rutile-type F2Ni, +2.4% (001) biaxial strain | DFT-PBEsol | lattice parameter a 4.748 Å | unit cell dimension c 2.977 Å | ρ_calc 4.784 g/cc | nearest-neighbor distance averaged over all atoms 1.999 Å | minimum first-shell distance around Ni 1.999 Å | longest Ni bond length in the first coordination shell 2.023 Å [measured: unstrained F2Ni (P42/mnm): density 4.72 g/cm³ (pycnometry in benzene); unstrained F2Ni (rutile, P42/mnm): a = 4.65, c = 3.083 Å]